monoclinic yttrium oxyorthogermanate (space group #15) by r²SCAN -> electron density of states mass 0.48 m_e, effective density of conduction states at 300 K 8.3e+18 per cm³, distance to the next conduction band 1.04 eV, hole mass 4.0 m_e, hole density of states mass 7.3 m_e, effective density of valence states at 300 K 4.9e+20 per cm³
cubic Ba₂HfTiS₆ (space group #225) by r²SCAN with spin–orbit coupling -> valence split off energy 0.047 eV, valence spin splitting 0.00 meV, valence spin splitting coefficient α 0.00 eV Å, conduction split off energy 0.075 eV, conduction spin splitting 0.00 meV